Calculated properties

r2SCAN0 gives Ca3Ga2P4 (space group C2/c) a calculated direct band gap of 2.614 eV.